DFT results

[rev-vdW-DF2] Nb in place of one Si atom in the top plane of the Si/Ti-terminated C54-TiSi2(131) surface, axes a < b < c: Nb z-coordinate relative to the top atoms of the clean slab (positive towards vacuum) = -0.06 Å, off-centre displacement of the niobium atom = 0.12 Å, r(Nb–nearest Ti) = 2.57 Å, r(Nb–nearest Si) = 2.64 Å, q_Bader(Nb) = 0.14 e, largest atomic displacement in the host lattice = 0.14 Å
[r2SCAN+rVV10//rev-vdW-DF2] BH2OC(CH3)(CHC(CH3)(O))* → BHOC(CH3)(CHC(CH3)(O))* + H* on Mo(111) (remark: the same calculation in rev-vdW-DF2 missed its lab check; a lower, chelated state may have been missed; the top lies below the separated reactants or products): ETS − EIS, with the adsorbed reactant as initial state = -0.01 eV
[HSE06] near-interfacial Si DB (three back bonds to O) with added Br in a stack of SiO2 on {0001}-oriented 4H-SiC, 4.6 Å into the amorphous SiO2 from interface 1, the Si face, (0001), of 4H-SiC against SiO2 (remark: one site in one model; the site was built around H, so may be tight; a lower structure may be missing; not checked against measurements): energy released on binding a free Br atom, with the defect in charge state 0 both before and after = 3.79 eV, binding energy of Br relative to the gas-phase atom (Fermi energy at the valence-band maximum of 4H-SiC, positive if favourable) = 1.72 eV, binding energy relative to an isolated Br atom with the Fermi level at midgap of 4H-SiC (positive = bound) = 3.29 eV, Eb vs. free Br atom (EF = Ec of 4H-SiC, > 0 if bound) = 3.76 eV
[HSE06-D3(BJ)//r2SCAN+rVV10] α-cristobalite SiO2(101) with 4.9 single silanols per nm², reaction O-Zr(NMe2)3* + N2H4 → O-Zr(NMe2)2(NHNH2)* + HNMe2 (co-reactant's ligand exchange; following O-H* + Zr(NMe2)4 → O-Zr(NMe2)3* + HNMe2; the grafted Zr is bonded to one O and one OH of the surface), 1.63 nm² cell (remark: r2SCAN+rVV10 missed its lab check on barriers; a barrierless path may exist; the starting surface has a lower form): barrier height ΔE‡ referenced to the adsorbed reactant state = 0.73 eV, saddle-point energy relative to the reactant asymptote = -0.10 eV
[r2SCAN] o-HfO2 (Pca2_1, orthorhombic), Al-N pair (Al_Hf–N_O), charge +3, at a 3-fold site of O, C1 symmetry, local vibrational mode: the 2nd highest of 2, an asymmetric O-N-O stretch (remark: its lab check passed, but had no case like this): harmonic vibrational frequency = 937 cm-1, harmonic vibrational frequency with the defect's ¹⁴N replaced by ¹⁵N = 919 cm-1
[r2SCAN] amorphous In-Ga-Zn-O (In:Ga:Zn = 2:3:1), O atom (bonded to 2 In and 1 Ga; 3.01 Å from the defect) at interstitial H (charge -1; as a hydroxyl; nearest metals Ga at 2.5 Å, In at 2.7 Å, Ga at 2.9 Å, In at 2.9 Å and Ga at 3.1 Å) (remark: such values missed their lab check; a learned potential made the glass; metals trap two of the electrons, and in HSE06 such forms are almost never as stable as charge +1; the sign means little, as η is near 1): electric quadrupole coupling constant C_Q of the O-17 nucleus = -4.24 MHz, EFG asymmetry parameter η = 0.91
[HSE06] Ga dangling bond (backed by three As) with Si in place of the Ga near the interface of Al2O3 on In0.5Ga0.5As(110), 1.1 Å into the In0.5Ga0.5As from interface 1, the upper (110) face of In0.5Ga0.5As against Al2O3 (remark: one site in one model; a hybrid's energy for a metal is a doubtful reference; not checked against measurements): passivation reaction energy (negative if exothermic) exchanging atoms with Si and α-Ga (Fermi level at mid-gap of In0.5Ga0.5As) = 1.18 eV
[LAK on r2SCAN geometries] amorphous In-Ga-Zn-O (In:Ga:Zn = 1:3:2), O atom (bonded to 1 In, 1 Ga and 1 Zn; 2.96 Å from the defect) at an O vacancy (charge 0; the missing O was bonded to 1 In and 2 Zn; nearest metals Zn at 1.8 Å, In at 1.8 Å, Zn at 1.8 Å, In at 3.4 Å and In at 3.4 Å) (remark: such values missed their lab check; a learned potential made the glass): electric quadrupole coupling constant C_Q of the O-17 nucleus = 4.29 MHz